Computed values

RbYO2 (space group P63/mmc) was studied in r2SCAN, where its calculated density equals 5.03 g/cm3, its energy relative to the most stable decomposition products equals -117 meV/atom and its cohesive energy equals 5.59 eV atom⁻¹.

Within r2SCAN+rVV10, ZrScPCl2 (space group P3m1) is found to have a flat-surface solar absorptance of 53 %, a −Re(ε)/Im(ε) at a wavelength of 633 nm of 0.00 and an optical reflectance for 633 nm light of 35 %.